Computed values

According to rev-vdW-DF2, CH3C(CH)C(CH2)(CH3)O adsorbed on Ru(0001) has a closest C(ads)–Ru(surf) contact of 2.05 angstrom, a closest H(ads)–Ru(surf) contact of 1.88 angstrom, a closest O(ads)–Ru(surf) contact of 2.07 angstrom, an intra-adsorbate C–H bond length of 1.19 angstrom, a longest intra-adsorbate C-C bond length of 1.54 angstrom and an intra-adsorbate C–O bond length of 1.50 angstrom.